Computed values

With r²SCAN, we obtain for CoAl [Pm-3m] (in shear on (112) along [-1-11], other stresses relaxed) a length of the most stretched Co–Co bond at 0% shear strain of 2.820 Å, a length of the most stretched Co–Co bond at 1.4% shear strain of 2.841 Å, a length of the most stretched Co–Co bond at 3.5% shear strain of 2.876 Å, a length of the most stretched Co–Co bond at 7% shear strain of 2.936 Å, a length of the most stretched Co–Co bond at 10.5% shear strain of 2.999 Å and a length of the most stretched Co–Co bond at 14% shear strain of 3.064 Å.